When the H3PO4-aided Si-N hydrolysis step in aqueous etching of hydrogen-rich nitride or polysilazane (cluster model SiH(NH2)2-NHSiH3) (associative pathway, 3 additional explicit waters, etchant concentration 1 mol/L) is calculated with LC-ωPBE-D3(BJ)/SMD//B3LYP-D4 (remark: this method missed its lab check; no saddle was found, so a constrained structure stands in for it), the Gibbs energy of the eighth transition state relative to the separated reactants (Si-N breaks, 25 °C) is -28.6 kJ/mol. When an In atom (bonded to 4 O and 1 H; to 5 O without the defect; 1.96 Å from the defect) at an O vacancy holding two H (charge +2; as one H on metal and a hydroxyl; the missing O was bonded to 1 In, 1 Ga and 1 Zn; nearest metals In at 2.0 Å, Ga at 2.0 Å, Zn at 2.5 Å, Zn at 2.9 Å and Ga at 2.9 Å) in a-InGaZnO4 (cooling rate 3 K/ps) is calculated with DFT (r2SCAN) (remark: such values missed their lab check, which had only other elements; a learned potential made the glass), the quadrupole coupling C_Q of ¹¹⁵In is -215 MHz and the field-gradient asymmetry η is 0.50. When a full inhibitor layer of 3-hexyne (bound by hexyne + H* → C6H11*) on amorphous Ta2O5 with 4.7 OH per nm² (1.27 nm² cell, 3.1 molecules per nm²) is calculated with optB88-vdW//r2SCAN+rVV10 (remark: r2SCAN+rVV10 missed its lab check on layers' densities and losses; one patch of a glass that a learned potential made; the slab has a lower form; this layer may not form), the mean reaction energy per molecule is -1.97 eV and the reaction energy of putting back the most weakly held molecule is -2.04 eV. When a C atom (in C3H9Si; bonded to 3 H and Si; one of 3 alike) of the adsorbed product of the step N-H* + SiMe3(NMe2) → N-SiMe3* + HNMe2 on amorphous Si3N4 surface with 4.3 NH2 and 4.3 NH groups per nm² (surface coverage 0.86 nm⁻²) is calculated with PBEsol ΔSCF on r2SCAN+rVV10 geometries (remark: its lab check passed, but had no case like this; one small patch, and a learned potential made the glass; the surface is metastable, as it has a lower form; the product may have lower forms), the core-level C 1s binding energy (from the vacuum level of the adsorbate-free surface, calibrated to one measured line) is 288.37 eV. We ran DFT (PBEsol) on interstitial H in alpha-Al2O3 [R-3c] (charge +1) and found that its distance from H to Al (the 3rd nearest Al) is 2.34 Å and its stretching force constant between H and Al (the 3rd nearest Al) is 2.3 eV/Å². When an ordered monolayer of the amine C6H7N (R-NH2 → RNH2*, R = phenyl) on clean Cu(111) is calculated with optB88-vdW on rev-vdW-DF2 geometries (remark: this kind of calculation missed its lab check; at one density or more, not every molecule is bonded to the surface), the packing density with the lowest energy per molecule (out of 3.64, 4.55 and 5.21) is 3.64 molecules/nm². We ran hybrid DFT (HSE06) on Sc on In's site in bixbyite In2O3 [Ia-3] (C2-symmetric In site, neutral) and found that its on-site force constant of Sc (softest direction) is 13.2 eV/Å², its on-site force constant of Sc (intermediate direction) is 15.4 eV/Å² and its on-site force constant of Sc (stiffest direction) is 16.1 eV/Å². When the reaction Al(EtCp)Cl2* → AlCl2* + (EtCp)* on Al-terminated RuAl(100) is calculated with RPBE//rev-vdW-DF2, the activation barrier from the adsorbed reactant is 0.82 eV and the energy of the transition state relative to the gas-phase reactant is -0.09 eV.